First-principles data

At the ωB97X-D3(BJ) level, gaseous Sr(allyl)2⁺ (doublet, cation of: bis(allyl)strontium) shows a minimum center–ligand bond length r(Sr–C) of 2.576 angstrom, a longest Sr–C distance from the central atom to a ligand of 2.993 angstrom and an allyl-Sr-allyl angle of 107 degrees.

At the ωB97X-D3(BJ) level, gaseous SrMe2⁺ (doublet, cation of: dimethylstrontium) shows a minimum center–ligand bond length r(Sr–C) of 2.407 angstrom, a longest Sr–C distance from the central atom to a ligand of 2.855 angstrom and a C–Sr–C angle of 93 degrees.

According to PBE0-D3(BJ), gaseous Sr(allyl)2 has a shortest centre–ligand Sr–C bond length of 2.699 angstrom, a maximum centre–ligand Sr–C bond distance of 2.724 angstrom, a q_IAO of the central Sr of 1.89 e and a q_Bader(Sr), central atom of 1.53 e.